Calculated properties

* BiGaO3 (space group Cm, No. 8): at 0 K, r2SCAN maximum r_ij^S 24.79 pm/V, maximum clamped electro-optic figure of merit n³r 290.8 pm/V, clamped (n³r/ε)_max with ε along the field 9.53 pm/V
* PbLaAlS4 (space group P21, No. 4): at 0 K, r2SCAN maximum r_ij^S 9.62 pm/V, n³r^S in the optimum orientation 154.7 pm/V, maximum clamped n³r/ε (ε along the applied field) 6.29 pm/V
* NaCaAs (space group P-62m, No. 189): at 0 K, r2SCAN maximum r_ij^S 1.00 pm/V, n³r^S in the optimum orientation 20.9 pm/V, maximum clamped n³r/ε (ε along the applied field) 1.20 pm/V
* KSrSb (space group F-43m, No. 216): at 0 K, r2SCAN maximum r_ij^S 3.34 pm/V, n³r^S in the optimum orientation 41.7 pm/V, maximum clamped n³r/ε (ε along the applied field) 4.81 pm/V
* KVMoO6 (space group P-1, No. 2): at 0 K, the Pockels tensor maximum r_ij^S 0.00 pm/V, maximum clamped n³r/ε (ε along the applied field) 0.00 pm/V, n³r^S in the optimum orientation 0.0 pm/V
* niobium oxide trichloride (space group Pna21, No. 33): at 0 K, r2SCAN maximum r_ij^S 36.54 pm/V, maximum clamped electro-optic figure of merit n³r 279.4 pm/V, clamped (n³r/ε)_max with ε along the field 24.84 pm/V
* NaBiP2Se6 (space group P21): at 0 K, r2SCAN+rVV10 maximum r_ij^S 7.16 pm/V, n³r^S in the optimum orientation 163.6 pm/V, maximum clamped n³r/ε (ε along the applied field) 6.09 pm/V
* lithium metavanadate (space group R3c, No. 161): at 0 K, r2SCAN maximum r_ij^S 19.09 pm/V, maximum clamped electro-optic figure of merit n³r 226.6 pm/V, clamped (n³r/ε)_max with ε along the field 15.33 pm/V
* GeAsH (space group R3m): at 0 K, PBEsol maximum r_ij^S 11.08 pm/V, maximum clamped electro-optic figure of merit n³r 89.9 pm/V, maximum clamped n³r/ε (ε along the applied field) 22.18 pm/V
* Tl3NbO4 (space group P63): at 0 K, r2SCAN maximum r_ij^S 8.83 pm/V, n³r^S in the optimum orientation 73.8 pm/V, maximum clamped n³r/ε (ε along the applied field) 5.78 pm/V
* Li6GeSi2O9 (space group Cmc21): at 0 K, r2SCAN maximum r_ij^S 2.16 pm/V, n³r^S in the optimum orientation 9.7 pm/V, maximum clamped n³r/ε (ε along the applied field) 1.31 pm/V
* NaWNF4 (space group Cc, No. 9): at 0 K, r2SCAN maximum r_ij^S 15.47 pm/V, n³r^S in the optimum orientation 91.8 pm/V, maximum clamped n³r/ε (ε along the applied field) 13.13 pm/V
* Li4MoO5 (space group I4, No. 79): at 0 K, r2SCAN maximum r_ij^S 3.57 pm/V, maximum clamped electro-optic figure of merit n³r 27.6 pm/V, clamped (n³r/ε)_max with ε along the field 1.95 pm/V
* BaTaO2N (space group Cc): at 0 K, r2SCAN maximum r_ij^S 44.38 pm/V, clamped (n³r/ε)_max with ε along the field 15.20 pm/V, maximum clamped electro-optic figure of merit n³r 764.7 pm/V
* K4S3Cl2 (space group Pmc21, No. 26): at 0 K, r2SCAN+rVV10 maximum r_ij^S 11.58 pm/V, maximum clamped electro-optic figure of merit n³r 65.8 pm/V, clamped (n³r/ε)_max with ε along the field 11.16 pm/V
* Na2SiO3 (space group Cmc21): at 0 K, r2SCAN maximum r_ij^S 0.40 pm/V, n³r^S in the optimum orientation 1.4 pm/V, maximum clamped n³r/ε (ε along the applied field) 0.23 pm/V
* LiCaAs (space group P63/mmc, No. 194): at 0 K, the Pockels tensor maximum r_ij^S 0.00 pm/V, maximum clamped n³r/ε (ε along the applied field) 0.00 pm/V, n³r^S in the optimum orientation 0.0 pm/V
* Zn4Si2O7(OH)2·H2O (space group Imm2): at 0 K, r2SCAN maximum r_ij^S 0.87 pm/V, maximum clamped electro-optic figure of merit n³r 3.8 pm/V, clamped (n³r/ε)_max with ε along the field 0.71 pm/V
* NaThMnH6 (space group F-43m, No. 216): at 0 K, r2SCAN maximum r_ij^S 11.28 pm/V, n³r^S in the optimum orientation 198.9 pm/V, maximum clamped n³r/ε (ε along the applied field) 11.87 pm/V
* Li3Al2Nb3O12 (space group R3): at 0 K, r2SCAN maximum r_ij^S 25.79 pm/V, n³r^S in the optimum orientation 263.6 pm/V, maximum clamped n³r/ε (ε along the applied field) 6.44 pm/V
* Li4Ca3(CO3)5 (space group C2, No. 5): at 0 K, r2SCAN maximum r_ij^S 2.08 pm/V, n³r^S in the optimum orientation 8.0 pm/V, maximum clamped n³r/ε (ε along the applied field) 1.16 pm/V
* Li4TiS3Br2 (space group Imm2, No. 44): at 0 K, r2SCAN maximum r_ij^S 22.44 pm/V, maximum clamped electro-optic figure of merit n³r 322.4 pm/V, maximum clamped n³r/ε (ε along the applied field) 12.08 pm/V
* disilver tungstate (space group P31m, No. 157): at 0 K, r2SCAN maximum r_ij^S 78.05 pm/V, n³r^S in the optimum orientation 1281.0 pm/V, maximum clamped n³r/ε (ε along the applied field) 11.25 pm/V
* CdIBr (space group P63mc): at 0 K, r2SCAN+rVV10 maximum r_ij^S 0.74 pm/V, maximum clamped electro-optic figure of merit n³r 6.3 pm/V, clamped (n³r/ε)_max with ε along the field 1.10 pm/V
* potassium strontium fluorocarbonate (space group P-6m2, No. 187): at 0 K, r2SCAN maximum r_ij^S 4.88 pm/V, n³r^S in the optimum orientation 17.6 pm/V, maximum clamped n³r/ε (ε along the applied field) 1.34 pm/V
* rhombohedral cesium tribromogermanate (space group R3m, No. 160): at 0 K, r2SCAN+rVV10 maximum r_ij^S 46.82 pm/V, maximum clamped electro-optic figure of merit n³r 533.1 pm/V, clamped (n³r/ε)_max with ε along the field 37.78 pm/V
* RbSeO2F (space group Pc): at 0 K, r2SCAN maximum r_ij^S 16.00 pm/V, maximum clamped electro-optic figure of merit n³r 73.8 pm/V, clamped (n³r/ε)_max with ε along the field 6.95 pm/V
* LiC5O4N2H3·H2O (space group P1): at 0 K, r2SCAN+rVV10 maximum r_ij^S 1.68 pm/V, maximum clamped electro-optic figure of merit n³r 7.9 pm/V, clamped (n³r/ε)_max with ε along the field 1.81 pm/V
* Cs3VO(CO3)(O2)2 (space group Cm, No. 8): at 0 K, r2SCAN maximum r_ij^S 6.45 pm/V, maximum clamped electro-optic figure of merit n³r 28.2 pm/V, clamped (n³r/ε)_max with ε along the field 3.66 pm/V
* alpha-cristobalite gallium(III) phosphate: at 0 K, r2SCAN maximum r_ij^S 1.01 pm/V, maximum clamped n³r/ε (ε along the applied field) 0.88 pm/V, n³r^S in the optimum orientation 3.9 pm/V
* LiVMoO6 (space group R3, No. 146): at 0 K, r2SCAN+rVV10 maximum r_ij^S 26.66 pm/V, maximum clamped electro-optic figure of merit n³r 333.4 pm/V, clamped (n³r/ε)_max with ε along the field 19.76 pm/V
* LiNbO3-type lithium metatantalate: at 0 K, r2SCAN maximum r_ij^S 25.20 pm/V, n³r^S in the optimum orientation 252.9 pm/V, maximum clamped n³r/ε (ε along the applied field) 7.55 pm/V